DFT results

Q: What does r2SCAN molecular dynamics give for the recoil ejection of O from the surface of clean α-Al2O3(0001) surface (kick 50° from the outward normal at a random open azimuth to the O atom, which has 3 O-Al bonds to the surface and lies 0.14 Å below the highest atom, 1.37 nm² cell at 0 K, one trajectory after a recoil of 15.08 eV)?
A: The F_restoring on O at t = 52.49 fs is 0.57 eV/Å, the F_restoring on O at t = 61.26 fs is 0.39 eV/Å and the F_restoring on O at t = 71.9 fs is 0.30 eV/Å.

Task: estimate the r2SCAN molecular dynamics result for the recoil ejection of O from the surface of fluorinated anatase TiO2(001), with 4.7 terminal F per nm² (kick along the outward normal to the O atom, which has 3 O-Ti bonds to the surface and lies 1.90 Å below the highest atom, 1.28 nm² cell at 0 K, one trajectory after a recoil of 13.44 eV).
Answer: F_restoring on O at t = 48.29 fs 1.20 eV/Å and F_restoring on O at t = 65.35 fs 0.70 eV/Å

Task: estimate the r2SCAN molecular dynamics result for the recoil ejection of O from the surface of initially clean Al(110) with 13.3 O atoms added per nm² (kick along the outward normal to the O atom, which has 2 O-Al bonds to the surface and is outermost, 0.90 nm² cell at 0 K, one trajectory after a recoil of 10.72 eV).
Answer: F_restoring on O at t = 4.86 fs 5.55 eV/Å, F_restoring on O at t = 10.49 fs 6.58 eV/Å, F_restoring on O at t = 16.59 fs 5.42 eV/Å, F_restoring on O at t = 26.66 fs 1.29 eV/Å, F_restoring on O at t = 39.33 fs 1.00 eV/Å and F_restoring on O at t = 54.89 fs 0.41 eV/Å

Q: What does r2SCAN molecular dynamics give for the recoil ejection of O from the surface of pristine (111) facet of Cu2O (kick along the outward normal to the O atom, which has 4 O-Cu bonds to the surface and lies 1.14 Å below the highest atom, 1.24 nm² cell at 0 K, one trajectory after a recoil of 7.456 eV)?
A: The F_restoring on O at t = 5.78 fs is 1.20 eV/Å, the F_restoring on O at t = 11.86 fs is 2.03 eV/Å, the F_restoring on O at t = 17.33 fs is 3.69 eV/Å, the F_restoring on O at t = 25.28 fs is 3.75 eV/Å, the F_restoring on O at t = 36.19 fs is 1.58 eV/Å and the F_restoring on O at t = 48.06 fs is 0.95 eV/Å.